First-principles data

Crystal & Space group & System & Theory & Electron effective mass m* [m_0] \\
\hline
LiScAs2O7 & C2 & +1.2% uniaxial strain along [100] & DFT-PBEsol & 0.57 \\